| crystal | case | theory | remark | result |
|---|---|---|---|---|
| Cd-doped AlAs (F-43m, 6.25% of Al sites substituted, 1.4×10²¹ cm⁻³) | periodic array of neutral dopants, at the undoped r2SCAN lattice, no spin-orbit coupling | LAK on r2SCAN geometries | not checked against measurements | hole Fermi energy E_v − E_F of the undoped host at equal hole density in the rigid-band approximation 0.231 eV; density of states at the Fermi energy for a rigid-band model of the pristine host with equal hole density 8.9e+21 per eV per cm³ |
| InAlP2 (P-4m2) with Zn on 3.12% of the Al sites (3.4×10²⁰ cm⁻³) | ordered alloy, periodic array of neutral dopants, at the undoped r2SCAN lattice, no spin-orbit coupling | TASK on r2SCAN geometries | not checked against measurements | E_V − E_F (undoped host with the same number of holes in jellium) 0.155 eV |
| cadmium-doped γ-InSe, R3m, with Cd substituting for 3.12% of the In atoms (5.3×10²⁰ /cm³) | bulk layered crystal, periodic array of neutral dopants, site beside 3 Se and 1 In (in its layer's lower half, along z), at the undoped r2SCAN+rVV10 lattice, site symmetry 3m, no spin-orbit coupling | HSE06 on r2SCAN+rVV10 geometries | not checked against measurements; another form is close in energy, and other methods may prefer it | depth of the Fermi level below the VBM 0.309 eV; E_C − E_F 1.357 eV |
| Si-doped AlAs (F-43m, 6.8×10²⁰ cm⁻³, 3.12% of As sites substituted) | periodic array of neutral dopants, at the undoped r2SCAN lattice, no spin-orbit coupling | r2SCAN | not checked against measurements | depth of the Fermi level below the VBM 0.118 eV; E_C − E_F 1.802 eV |